First-principles data

1. sodium aurate [C2/m]: optB86b-vdW atomic volume 13.5 Å³ per atom